We ran SevenNet-l3i5+D3(BJ) (machine-learned potential) on YCd2AsO6 (R3) and found that its volume is 12.5 Å^3/atom.